When the (010) surface of molybdenum indium oxide (MoInO₄) in Cmmm (d_slab = 6.8 Å) is calculated with PBEsol+U+SOC (remark: doubtful: it includes the strain energy of another functional's geometry), the surface energy γ is 0.7 J/m². We ran HSE06 on rhodium silver telluride (RhAgTe₄) in P2/m and found that its density of states within about 0.4 eV of the Fermi energy is 0.261 states/eV per atom.